DFT results

(110)-oriented CoNi₂B surface (space group Cmcm), film thickness 5.2 Å | r²SCAN (remark: doubtful) | electron work function: 4.8 eV